Simulation summary

r2SCAN ΔSCF on r2SCAN+rVV10 geometries gives an F atom (in C4F5; bonded to C; F-C 1.37 Å; one of 4 alike) of reacted hexafluorobutadiene (split into F (on Ir) and C4F5 (on Ir and O)) on Ir(111) with a quarter monolayer of O adsorbed at fcc hollows in a (2×2) pattern (adsorbate coverage of 0.98 per nm²) (remark: not checked against measurements; other products may be lower) a core-level F 1s binding-energy shift (relative to F bonded to C in gaseous C4F6, a weighted mean over 6 such atoms, after adding the adsorbate-free surface's work function) of -3.39 eV, an initial-state part of the F 1s shift (relative to F bonded to C in gaseous C4F6, a weighted mean over 6 such atoms, after adding the adsorbate-free surface's work function) of -0.73 eV and a final-state (screening) part of the F 1s shift (relative to F bonded to C in gaseous C4F6, a weighted mean over 6 such atoms, after adding the adsorbate-free surface's work function) of -2.66 eV.

harmonic transition-state theory on RPBE//rev-vdW-DF2 predicts that the reaction Co(tmeda)Cl2* → Co(tmeda)Cl* + Cl* on Co/Si-terminated CoSi(100) precovered with 10.2 H per nm² (1.56 nm² cell, tmeda: tetramethylethylenediamine) (remark: may be too fast, as any rise to the separated fragments isn't counted; the reactant is unbound in this method, so this means little) has a log10 of the forward rate constant in s⁻¹ at 200 °C of 13.0, a log10 of the forward rate constant in s⁻¹ at 300 °C of 13.1 and a log10 of the forward rate constant in s⁻¹ at 400 °C of 13.1.

LAK on r2SCAN geometries predicts that an O atom (bonded to 1 Ga and 3 Zn at 1.84 to 2.09 Å) (the lower in coupling of 2 such) in amorphous gallium zinc oxide with an atomic Ga:Zn ratio of 1:2 (undefected host, quenched structure no. 5) (remark: such values missed their lab check; a learned potential made the glass) has a C_Q(¹⁷O) of -2.65 MHz.

HSE06 predicts that a defect pair of germanium replacing aluminum and zirconium replacing aluminum in α-alumina (charge +1, spin 1/2, about C3 symmetry, nucleus: O with 1 Ge at 1.82 Å and 3 Al at 1.88 to 2.06 Å, 1.82 Å from the atom with the most spin, mean of 3 alike) (remark: this charge is never the stable one) has a local p-channel spin population (PAW-sphere projection) of 0.041 electrons.

r2SCAN predicts that cobalt interstitial in amorphous GeS$_{2}$ (average of the lowest-energy sites of the cells) (remark: not checked against measurements; a learned potential made the glass; the guest binds to a flaw of the glass in some cells) has a transition level ε(0/−) measured from the VBM of 1.24 eV.

PBE0-D3(BJ)//ωB97X-D3(BJ) gives the gas-phase dissociative ionization e⁻ + Cu(acac)(PMe3) → Cu(PMe3)⁺ + acac + 2 e⁻ (acac: acetylacetonato) (remark: not checked against measurements) a thermochemical onset at 0 K of 9.34 eV.

RPBE//rev-vdW-DF2 predicts that the reaction Ni(CH2CHCH2)2* → Ni(CH2CHCH2)* + CH2CHCH2* on Ni-terminated δ-Ni2Si(100) (axes b < a < c) precovered with 6.7 CH3 per nm² (lateral cell area: 1.05 nm²) (remark: the layer rearranges into a higher form than its reference, and a lower one may exist; DFT didn't follow the whole path; the reactant is unbound in this method, so this means little) has a transition-state energy relative to the adsorbed reactant of 2.78 eV.

HISS gives an As monovacancy near the interface of HfO$_{2}$-capped, Ga-terminated GaAs(001) (4.7 Å into the GaAs from interface 1, the upper cation-terminated (001) face of GaAs against HfO2, at a site bonded to 4 Ga, Fermi level at the VBM of GaAs, against grey As) (remark: one site in one model; not checked against measurements) a formation energy (q = +3) of 3.16 eV, a formation energy (q = +2) of 3.31 eV, a formation energy (q = +1) of 3.25 eV and a formation energy (q = 0) of 4.21 eV.

PBEsol gives the band of the Si-C stretch of CH3 bonded to Si (one mode per cell) at the reacting site after the step O-H* + HfCl4 → O-HfCl3* + HCl on alpha-cristobalite SiO$_{2}$(101) with mixed OSiMe3/OH termination (2.4 and 2.4 groups/nm², respectively) (A$_{cell}$ = 1.6 nm²) (remark: not checked against measurements; one of several forms of this termination; the product may have lower forms; less sure, as it couples to atoms that were held; rough, from few k-points) an in-plane IR intensity per cell (x + y) of 18 km/mol.

ωB97M-V/SMD//B3LYP-D4 predicts that the aqueous oxidation of the Si-Si bond of Si(SiH3)F2-SiH3 (a cluster model of silicon) by H2O2 (6 further explicit waters, etchant at 1 mol/L, multistep oxidation) (remark: this method missed its lab check) has an E$_{elec}$(RC) rel. to isolated reactants of -31.9 kJ mol⁻¹, a ΔE$_{elec}$ of TS1 (Si–O formation, H transfer) vs. separated reactants of -24.8 kJ mol⁻¹, a ΔE$_{el}$(separated reactants → intermediate adduct) of -30.2 kJ mol⁻¹, an electronic energy of the second transition state relative to the separated reactants (Si-O forms, Si-Si breaks, O-O breaks and 2 H transfers) of 6.8 kJ/mol and an electronic energy of the post-reactive complex measured from the reactants at infinite separation of -583.4 kJ mol⁻¹.

ωB97X-D3(BJ) predicts that the product-side complex on the gas-phase ligand-exchange pathway from RuF₅ + Al(CH₃)₂Cl to RuClF₄ + Al(CH₃)₂F (spin quartet) has a Ru-F internuclear distance for the bond broken in going from reactants to products of 2.34 Å, a Ru–F Mayer BO (bond cleaved in the reaction) of 0.17, an Al-Cl internuclear distance for the bond broken in going from reactants to products of 4.71 Å, an Al–Cl Mayer BO (bond cleaved in the reaction) of 0.00, a r(Ru–Cl) for the bond made in the reaction of 2.19 Å and a Ru-Cl MBO (bond formed on reaction) of 1.10.

B3LYP-D4/C-PCM gives the aqueous reaction in which HO$_{2}$⁻, keeping its O-O bond, cleaves the Ti-N bond of Ti(OH)$_{3}$-NH$_{2}$, modelling the oxidized surface of a nitride of Ti (microsolvated by 3 extra waters, 1 mol/L etchant, metal binds the entering ligand first) (remark: this method missed its lab check; the metal has fewer neighbors than in many solids, so may react far more easily than its film; the metal may hold too few waters; ωB97M-V's barriers on metals are below measured ones) a ΔG at 25 °C from the lower to the upper of the two points defining the ωB97M-V barrier of 26.7 kJ mol⁻¹.

rev-vdW-DF2 predicts that SiCl/Mo$_{3}$Si(110) (Si-terminated, Si precoverage 14.8 nm⁻²) (lateral cell area: 1.35 nm²) (remark: this method missed its lab check on clean surfaces; the layer has a lower arrangement that the search missed) has a formation energy referenced to gas-phase SiH$_{4}$, HCl and H$_{2}$ of -0.92 eV.

HSE06 on r2SCAN geometries predicts that an H atom (neighbours In at 1.74 Å (which has 4 O), In at 1.93 Å (4 O); nearest O at 2.26 and 2.33 Å) at an O vacancy holding one H (charge -1; as H on metal; the missing O was bonded to 3 In; nearest metals In at 1.7 Å, In at 1.8 Å, In at 2.2 Å, Zn at 3.1 Å and In at 3.2 Å) in glassy InGaZnO$_{4}$ (remark: such values missed their lab check, which had only other elements; a learned potential made the glass; it may ionize in a larger cell; metals trap two of the electrons, and in HSE06 such forms are almost never as stable as charge +1) has a C_Q(²H) of 0.082 MHz and an asymmetry η$_{Q}$ of the quadrupole coupling tensor of 0.10.

r2SCAN gives a Ga atom (bonded to 5 O; 2.43 Å from the defect) at an O vacancy holding one H (charge +1; as H on metal; the missing O was bonded to 3 Ga; nearest metals Ga at 1.8 Å, Ga at 2.1 Å, Ga at 2.4 Å, Ga at 3.2 Å and Ga at 3.5 Å) in glassy Ga$_{2}$O$_{3}$ (remark: such values missed their lab check; a learned potential made the glass) a C_Q(⁷¹Ga) of 18.3 MHz and an asymmetry η$_{Q}$ of the quadrupole coupling tensor of 0.57.

LAK on r2SCAN geometries predicts that a Ga atom (bonded to 4 O; 3.40 Å from the defect) (the lower in coupling of 2 such) at an O vacancy holding one H (charge -1; as H on metal; the missing O was bonded to 2 In, 1 Ga and 1 Zn; nearest metals In at 2.1 Å, Zn at 2.1 Å, Ga at 2.3 Å, In at 2.9 Å and Ga at 3.4 Å) in a-In–Ga–Zn–O with cation ratio In:Ga:Zn = 2:3:1 (remark: such values missed their lab check; a learned potential made the glass; it may ionize in a larger cell; metals trap two of the electrons, and in HSE06 such forms are almost never as stable as charge +1) has a C_Q(⁷¹Ga) of -13.1 MHz.

PBE0-D3(BJ)//ωB97X-D3(BJ) gives the reactant complex of the gas-phase abstraction Ni(Me-amd)2 + OH → Ni(CH3NC(CH2)NCH3)(Me-amd) + H2O (doublet; Me-amd: N,N'-dimethylacetamidinate) (remark: not checked against measurements) a relative enthalpy ΔH at 298 K (isolated reactants taken as zero) of -156.1 kJ mol⁻¹.

B2GP-PLYP-D3(BJ)//ωB97X-D3(BJ) predicts that the gas-phase dissociative ionization e⁻ + Zr(SiMe3)(OMe)3 → Zr(SiMe3)(OMe)2⁺ (rearranged) + OCH3 + 2 e⁻ (remark: not checked against measurements) has a thermochemical onset at 0 K of 10.53 eV.

rev-vdW-DF2 predicts that the reaction CH3CNC(CH2)CH2* → CH3CNC(CH)CH2* + H* on Al/Cu-terminated θ-CuAl2(101) (remark: this method missed its lab check; the surface itself rearranges) has a transition-state energy relative to the adsorbed reactant of 1.47 eV.

HSE06 on r2SCAN geometries predicts that an O atom (bonded to 4 In; 3.21 Å from the defect) at interstitial H (charge -1; as a hydroxyl; nearest metals In at 2.4 Å, In at 2.5 Å, In at 2.5 Å, In at 2.9 Å and Ga at 3.2 Å) in amorphous indium gallium oxide with an atomic In:Ga ratio of 2:1 (remark: such values missed their lab check; a learned potential made the glass; it may ionize in a larger cell; metals trap two of the electrons, and in HSE06 such forms are almost never as stable as charge +1; includes a lasting rearrangement of the glass; the sign means little, as η is near 1) has a C_Q(¹⁷O) of -2.29 MHz.

LC-ωPBE-D3(BJ)/SMD//B3LYP-D4 gives the aqueous cleavage of the Si-H bond of Si-H at a corner of a ten-atom cage cut from silicon and capped with H, as on a (111) face (a cluster model of silicon) by NH2O⁻ (3 extra explicit H2O, [etchant] = 1 M, associative pathway) (remark: this method missed its lab check) a Gibbs free energy of the reactant complex relative to the separated reactants at 25 °C of 23.2 kJ mol⁻¹, a ΔG‡(TS1) vs. separated reactants (Si–O formation, 25 °C) of 38.0 kJ mol⁻¹, a free energy of intermediate 1 (adduct) at 25 °C with respect to the separated reactants of 16.9 kJ mol⁻¹, a Gibbs energy of the Si–H cleavage transition state (TS2) at 25 °C measured from the reactants at infinite separation of 112.3 kJ mol⁻¹, a G$_{rel}$ of intermediate 2 after bond scission and attachment of a new group to the center (25 °C, reference: separated reactants) of 83.5 kJ mol⁻¹ and a Gibbs free energy change at 25 °C from the isolated reactants to the third transition state (transfer of hydrogen) of 91.9 kJ mol⁻¹.

r2SCAN gives C on Ge's site next to N on Ge's site in diamond-cubic Ge (space group Fd-3m) (at the measured lattice, charge -3, C1 symmetry, local vibrational mode: the 5th highest of 5) a harmonic wavenumber of 312 cm⁻¹, a localised-mode wavenumber in the harmonic approximation for ¹⁵N rather than ¹⁴N on the defect's N site of 307 cm⁻¹ and a vibrational frequency in the harmonic approximation with the defect's C labelled as ¹³C rather than ¹²C of 311 cm⁻¹.

PBEsol on HSE06 geometries gives Cu on Ge's site in rutile GeO2 (space group P42/mnm) (charge 0, spin 3/2, about Cs symmetry, nucleus: O with 3 Ge at 1.87 to 1.93 Å, 4.44 Å from the atom with the most spin, mean of 2 alike) (remark: not a gapped ground state in this method) a ¹⁷O hyperfine coupling (A$_{xx}$ + A$_{yy}$ + A$_{zz}$)/3 of -1.24 MHz, a ¹⁷O dipolar hyperfine coupling T (A∥ = a$_{iso}$ + 2T) of -2.19 MHz, a nuclear quadrupole coupling constant of ¹⁷O of 7.25 MHz and a spin-up minus spin-down electron count in the atom's Voronoi cell of 0.038 electrons.

r2SCAN on r2SCAN+rVV10 geometries gives an F atom (in FN; bonded to N) of reacted NF3 (split into FN (on O) and 2 × F (on Zn)) on bare (10-10) facet of hexagonal wurtzite ZnO (adsorbate coverage of 0.75 per nm²) (remark: other products may be lower) a ground-state Bader charge of F of -0.32 e.